formula, system, method, remark, result
"Ge–Ta pair (neutral atoms, isolated)", "spin treatment: unrestricted, state: lowest found", scalar-relativistic Hartree-Fock, unlike r2SCAN's, N↑ − N↓ at 2.2 Å separation 5
"B–Sr pair (neutral atoms, isolated)", "spin treatment: unrestricted, state: lowest found", scalar-relativistic r2SCAN, -, N↑ − N↓ at 0.4 Å separation 1; N↑ − N↓ at 0.45 Å separation 1; N↑ − N↓ at 0.5 Å separation 1; N↑ − N↓ at 0.6 Å separation 1; N↑ − N↓ at 0.7 Å separation 1; N↑ − N↓ at 0.8 Å separation 1
"Li–I pair (neutral atoms, isolated)", "spin treatment: unrestricted, state: lowest found", scalar-relativistic r2SCAN, "spin-contaminated, so the true ground state's may differ", N↑ − N↓ at 0.15 Å separation 0.00
an isolated pair of neutral Pd and Hf atoms, "lowest electronic state found, spin-unrestricted", scalar-relativistic MP2, unlike r2SCAN's, N↑ − N↓ at 1.4 Å separation 0.00; N↑ − N↓ at 1.5 Å separation 0.00; N↑ − N↓ at 1.6 Å separation 0.00; N↑ − N↓ at 1.8 Å separation 0.00; N↑ − N↓ at 2 Å separation 0.00; N↑ − N↓ at 2.2 Å separation 0.00
"Mn–Nb pair (neutral atoms, isolated)", "spin treatment: unrestricted, state: lowest found", scalar-relativistic LDA, unlike r2SCAN's, N↑ − N↓ at 0.4 Å separation 0.00
"Fe–Ir pair (neutral atoms, isolated)", "spin treatment: unrestricted, state: lowest found", scalar-relativistic r2SCAN, -, N↑ − N↓ at 0.3 Å separation 1; N↑ − N↓ at 0.35 Å separation 1; N↑ − N↓ at 0.4 Å separation 3; N↑ − N↓ at 0.45 Å separation 3; N↑ − N↓ at 0.5 Å separation 3; N↑ − N↓ at 0.6 Å separation 3
"Ti–Cd pair (neutral atoms, isolated)", "spin treatment: unrestricted, state: lowest found", scalar-relativistic r2SCAN, -, N↑ − N↓ at 2.2 Å separation 4; N↑ − N↓ at 2.4 Å separation 4; N↑ − N↓ at 2.6 Å separation 4
"Y–Tl pair (neutral atoms, isolated)", "spin treatment: unrestricted, state: lowest found", scalar-relativistic Hartree-Fock, unlike r2SCAN's, N↑ − N↓ at 1.5 Å separation 4; N↑ − N↓ at 1.6 Å separation 4; N↑ − N↓ at 1.8 Å separation 4; N↑ − N↓ at 2 Å separation 4; N↑ − N↓ at 2.2 Å separation 4
an isolated pair of neutral Al and Ni atoms, "lowest electronic state found, spin-unrestricted", scalar-relativistic Hartree-Fock, unlike r2SCAN's, N↑ − N↓ at 1.8 Å separation 3
"F–Si pair (neutral atoms, isolated)", "spin treatment: unrestricted, state: lowest found", scalar-relativistic Hartree-Fock, unlike r2SCAN's, N↑ − N↓ at 0.15 Å separation 3
"Xe–W pair (neutral atoms, isolated)", "spin treatment: unrestricted, state: lowest found", scalar-relativistic r2SCAN, -, N↑ − N↓ at 1.1 Å separation 2; N↑ − N↓ at 1.2 Å separation 2; N↑ − N↓ at 1.3 Å separation 2; N↑ − N↓ at 1.4 Å separation 0.00; N↑ − N↓ at 1.5 Å separation 4; N↑ − N↓ at 1.6 Å separation 4
"O–Hg pair (neutral atoms, isolated)", "spin treatment: unrestricted, state: lowest found", scalar-relativistic LDA, unlike r2SCAN's, N↑ − N↓ at 2 Å separation 0.00
"He–Co pair (neutral atoms, isolated)", "spin treatment: unrestricted, state: lowest found", scalar-relativistic CCSD(T), unlike r2SCAN's, N↑ − N↓ at 1.4 Å separation 1
"Mg–Kr pair (neutral atoms, isolated)", "spin treatment: unrestricted, state: lowest found", scalar-relativistic CCSD(T), unlike r2SCAN's, N↑ − N↓ at 0.7 Å separation 0.00
an isolated pair of neutral O and Pt atoms, "lowest electronic state found, spin-unrestricted", scalar-relativistic r2SCAN, -, N↑ − N↓ at 1.1 Å separation 2; N↑ − N↓ at 1.2 Å separation 2; N↑ − N↓ at 1.3 Å separation 2; N↑ − N↓ at 1.4 Å separation 2; N↑ − N↓ at 1.5 Å separation 2
"Br–Sn pair (neutral atoms, isolated)", "spin treatment: unrestricted, state: lowest found", scalar-relativistic r2SCAN, -, N↑ − N↓ at 0.8 Å separation 1; N↑ − N↓ at 0.9 Å separation 1; N↑ − N↓ at 1 Å separation 1; N↑ − N↓ at 1.1 Å separation 1; N↑ − N↓ at 1.2 Å separation 1; N↑ − N↓ at 1.3 Å separation 1
"H–La pair (neutral atoms, isolated)", "spin treatment: unrestricted, state: lowest found", scalar-relativistic PBE0, unlike r2SCAN's, N↑ − N↓ at 1.4 Å separation 0.00; N↑ − N↓ at 1.5 Å separation 0.00; N↑ − N↓ at 1.6 Å separation 0.00
"Mg–Rh pair (neutral atoms, isolated)", "spin treatment: unrestricted, state: lowest found", scalar-relativistic PBE0, unlike r2SCAN's, N↑ − N↓ at 0.6 Å separation 3
"Ge–W pair (neutral atoms, isolated)", "spin treatment: unrestricted, state: lowest found", scalar-relativistic r2SCAN, "spin-contaminated, so the true ground state's may differ", N↑ − N↓ at 1.3 Å separation 2
"Ni–Te pair (neutral atoms, isolated)", "spin treatment: unrestricted, state: lowest found", scalar-relativistic r2SCAN, -, N↑ − N↓ at 0.8 Å separation 0.00; N↑ − N↓ at 0.9 Å separation 0.00; N↑ − N↓ at 1 Å separation 0.00; N↑ − N↓ at 1.1 Å separation 0.00; N↑ − N↓ at 1.2 Å separation 2; N↑ − N↓ at 1.3 Å separation 2
"Nb–In pair (neutral atoms, isolated)", "spin treatment: unrestricted, state: lowest found", scalar-relativistic MP2, unlike r2SCAN's, N↑ − N↓ at 0.4 Å separation 2; N↑ − N↓ at 0.45 Å separation 2; N↑ − N↓ at 1.6 Å separation 0.00
isolated neutral Ca–Ca diatomic system, "spin treatment: unrestricted, state: lowest found", scalar-relativistic CCSD(T), unlike r2SCAN's, N↑ − N↓ at 0.35 Å separation 0.00
an isolated pair of neutral Si and Xe atoms, "lowest electronic state found, spin-unrestricted", scalar-relativistic r2SCAN, -, N↑ − N↓ at 1.2 Å separation 2; N↑ − N↓ at 1.3 Å separation 2; N↑ − N↓ at 1.4 Å separation 2; N↑ − N↓ at 1.5 Å separation 2; N↑ − N↓ at 1.6 Å separation 2; N↑ − N↓ at 1.8 Å separation 2
"Y–Lu pair (neutral atoms, isolated)", "spin treatment: unrestricted, state: lowest found", scalar-relativistic ωB97M-V, unlike r2SCAN's, N↑ − N↓ at 1.2 Å separation 4; N↑ − N↓ at 1.8 Å separation 0.00; N↑ − N↓ at 2.2 Å separation 0.00; N↑ − N↓ at 2.4 Å separation 2